Computed values

LaH2I in R-3m
functional: r²SCAN + SOC
valence spin splitting: 0.00 meV
valence spin splitting coefficient α: 0.00 eV Å
conduction spin splitting: 0.00 meV
conduction spin splitting coefficient α: 0.00 eV Å

RbMgVO4 in F-43m
functional: r²SCAN + SOC
valence spin splitting: 0.00 meV
conduction spin splitting: 0.00 meV

cobalt antimony sulfide in P213
functional: r²SCAN + SOC
valence spin splitting: 87 meV
conduction spin splitting: 5 meV

KAtCl4 in I4/mcm
functional: r²SCAN + SOC
valence spin splitting: 0.00 meV
valence spin splitting coefficient α: 0.00 eV Å
conduction spin splitting: 0.00 meV
conduction spin splitting coefficient α: 0.00 eV Å

BaSrAg2As2 in P-3m1
functional: r²SCAN + SOC
valence spin splitting: 0.00 meV
valence spin splitting coefficient α: 0.00 eV Å
conduction spin splitting: 0.00 meV
conduction spin splitting coefficient α: 0.00 eV Å

triclinic magnesium pyrovanadate
functional: r²SCAN + SOC
valence spin splitting: 0.00 meV
valence spin splitting coefficient α: 0.00 eV Å
conduction spin splitting: 0.00 meV
conduction spin splitting coefficient α: 0.00 eV Å

Ba3As2S8 in P21/c
functional: r²SCAN + SOC
valence spin splitting: 0.00 meV
valence spin splitting coefficient α: 0.00 eV Å
conduction spin splitting: 0.00 meV
conduction spin splitting coefficient α: 0.00 eV Å

calcium selenate in I41/a
functional: r²SCAN + SOC
valence spin splitting: 0.00 meV
valence spin splitting coefficient α: 0.00 eV Å
conduction spin splitting: 0.00 meV
conduction spin splitting coefficient α: 0.00 eV Å

CsRbPdCl4 in Pmmm
functional: r²SCAN + SOC
valence spin splitting: 0.00 meV
valence spin splitting coefficient α: 0.00 eV Å
conduction spin splitting: 0.00 meV
conduction spin splitting coefficient α: 0.00 eV Å

C4H3Br3N2 in P-1
functional: r²SCAN + SOC
valence spin splitting: 0.00 meV
valence spin splitting coefficient α: 0.00 eV Å
conduction spin splitting: 0.00 meV
conduction spin splitting coefficient α: 0.00 eV Å

C8H12S2 in Cmce
functional: r²SCAN + SOC
valence spin splitting: 0.00 meV
valence spin splitting coefficient α: 0.00 eV Å
conduction spin splitting: 0.00 meV
conduction spin splitting coefficient α: 0.00 eV Å

C19H10ClNO4 in Cc
functional: r²SCAN + SOC
valence spin splitting: 0.00 meV
conduction spin splitting: 0.00 meV

MoTe2O7 in P21/c
functional: r²SCAN + SOC
valence spin splitting: 0.00 meV
valence spin splitting coefficient α: 0.00 eV Å
conduction spin splitting: 0.00 meV
conduction spin splitting coefficient α: 0.00 eV Å

Ca5BC4Cl3 in Cmcm
functional: r²SCAN + SOC
valence spin splitting: 0.00 meV
valence spin splitting coefficient α: 0.00 eV Å
conduction spin splitting: 0.00 meV
conduction spin splitting coefficient α: 0.00 eV Å

bromine trifluoride in Cmc21
functional: r²SCAN + SOC
valence spin splitting: 0.00 meV
valence spin splitting coefficient α: 0.06 eV Å
conduction spin splitting: 51 meV
conduction spin splitting coefficient α: 0.36 eV Å

KNaZnP2O7 in P21/c
functional: r²SCAN + SOC
valence spin splitting: 0.00 meV
valence spin splitting coefficient α: 0.00 eV Å
conduction spin splitting: 0.00 meV
conduction spin splitting coefficient α: 0.00 eV Å